Computed values

When H adsorbed on the Al-terminated (100) surface of θ-CuAl2 (one atom per cell) (cleaved so that the top layer lies 1.09 Å above the next layer, (Al), surface cell of 115 Å²) is calculated with r²SCAN (remark: not checked against measurements; the bare face reconstructs in this cell), the fraction of reflected electrons that keep their in-plane wavevector is 0.70 and the fraction of electrons reflected into another band is 0.26. We ran r²SCAN on fluorite-structured CoSi2(110) with one oxygen adatom in each surface cell (simulation cell covering 120 Å² of surface) (remark: not checked against measurements; the bare face reconstructs in this cell) and found that its fraction of reflected electrons that keep their in-plane wavevector is 0.77 and its fraction of electrons reflected into another band is 0.32.